According to r²SCAN+rVV10, AgLaOS(001) on a tetragonal GeO2(100) substrate has a work of interfacial separation of 0.55 J/m^2, a d_min (film–substrate) of 2.35 angstrom and an interface dipole potential of -1.06 eV.